* amorphous S-Si (33 at.% Si, balance S): r2SCAN+rVV10 (remark: a learned potential made the glass) dens. 1.765 g/cc, elastic modulus 11.1 GPa, average number of nearest neighbors per atom 2.66, average bond distance 2.138 Å, energy of formation from the elements -0.600 eV/atom
* amorphous Te-S-Sb-Se (20 at.% S, 15 at.% Sb and 9 at.% Se, balance Te): r2SCAN with HSE06's shift (remark: a learned potential made the glass) n(1550 nm) 4.388
* amorphous B58Si24Y18 oxide: r2SCAN meta-GGA (remark: a learned potential made the glass) total dielectric constant (electronic + ionic) 6.28
* amorphous Hf75Sc25 oxynitride with 8% N: r2SCAN meta-GGA (remark: a learned potential made the glass) total dielectric constant (electronic + ionic) 21.0
* amorphous Se-Si (19 at.% Si, balance Se): r2SCAN meta-GGA (remark: a learned potential made the glass) total dielectric constant (electronic + ionic) 6.62
* amorphous GeSe₄: r2SCAN meta-GGA (remark: a learned potential made the glass) total dielectric constant (electronic + ionic) 7.44
* amorphous aluminum hafnium silicon scandium oxide (Al₀.₄₃Hf₀.₃Si₀.₁₆Sc₀.₁₁O₁.₇₃): r2SCAN meta-GGA (remark: a learned potential made the glass) total dielectric constant (electronic + ionic) 11.1
* amorphous Se-Ge-Ga-S (20 at.% Ge, 13 at.% Ga and 10.7 at.% S, balance Se): a learned potential dens. 4.051 g/cc, atomic number density 34.13 atoms/nm³, average number of nearest neighbors per atom 2.743
* amorphous Si55P30Ti15 oxide: r2SCAN meta-GGA (remark: a learned potential made the glass) total dielectric constant (electronic + ionic) 5.40
* amorphous Se-Sb-Ga (23 at.% Sb and 17 at.% Ga, balance Se): r2SCAN meta-GGA (remark: a learned potential made the glass) total dielectric constant (electronic + ionic) 18.6
* amorphous indium zinc aluminum oxide (In₀.₃₈Zn₀.₃₆Al₀.₂₆O₁.₃₂): r2SCAN+rVV10 (remark: a learned potential made the glass) dens. 5.477 g/cc, elastic modulus 105 GPa, average cation coordination number 4.75, average bond distance 2.015 Å, energy of formation from the elements -2.10 eV/atom
* amorphous BAlON (28.6 at.% B, 14.1 at.% Al, 44.2 at.% O and 13.2 at.% N): r2SCAN+rVV10 (remark: a learned potential made the glass) dens. 2.353 g/cc, elastic modulus 95.8 GPa, average cation coordination number 3.51, average bond distance 1.580 Å, energy of formation from the elements -2.31 eV/atom